compound  symmetry  case  theory  remark  result
ordered Mg$_{0.5}$Zn$_{0.5}$O  No. 156  -  r²SCAN  -  ΔE$_{f}$ -2.3 eV per atom
Be$_{2}$SiO$_{4}$  No. 122  temperature: 300  Boltzmann equation in PET-MAD, on a structure that the potential relaxed and DFT didn't  -  coherence (tunnelling) conductivity normalised to total κ$_{L}$ at 300 K (BTE, MLIP force constants) 0.93 %; relative contribution of four-phonon processes to the scattering of heat-carrying modes at 300 K, from the Boltzmann transport equation with a machine-learned potential 1.9 %; Λ$_{50}$ at 300 K (phonon BTE, MLIP) 125.6 nm; a-axis lattice thermal conductivity at 300 K (BTE, machine-learned potential) 89.60 W/(m K); b-axis lattice thermal conductivity at 300 K (machine-learned interatomic potential, phonon BTE) 89.60 W/(m K); MLIP-based BTE lattice thermal conductivity along c at 300 K 88.49 W/(m K)
orthorhombic Bi$_{4}$Ti$_{3}$O$_{12}$  No. 41  -  r2SCAN with the gap of HSE06, with independent particles  -  248 nm k value of the film 0.51; thin-film refractive index (n) at λ = 248 nm 3.34
lanthanum silver oxide (LaAgO$_{3}$)  No. 167  -  r²SCAN  the magnetic order is undecided  magnetic moment 0.0 μB/atom